rhombohedral Ti$_4$N$_3$ (R-3m) was studied in r²SCAN+rVV10, where its equilibrium crystal shape (ECS) elongation equals 1.03, its Wulff shape flatness equals 1, its fraction of the Wulff shape covered by the predominant {hkl} family equals 85 %, its weighted surface energy γ̄ (Wulff shape) equals 2.063 J/m2, its energy of formation of a 5 nm nanocrystal equals -1.619 eV/atom and its sphericity Ψ of the equilibrium particle shape equals 0.83.
Within DFT-r2SCAN, triclinic Hf$_{14}$ZrOsO$_{32}$ (P1) is found to have a formation enthalpy of -3.6 eV/atom.